Computed values

| formula | system | method | remark | ΔE<sub>seg</sub>(6→2, 3-fold site), negative = favourable [eV] | E<sub>seg</sub>, 6th → 4th layer (negative if favorable) [eV] |
|---|---|---|---|---|---|
| clean (111)A surface of GaAs with 2×2 reconstruction | neutral S atom on As's site, 1.66 nm² supercell | rev-vdW-DF2//r2SCAN+rVV10 | r2SCAN+rVV10 missed its lab check; may include the trapping of the dopant's carrier | -0.35 | -0.07 |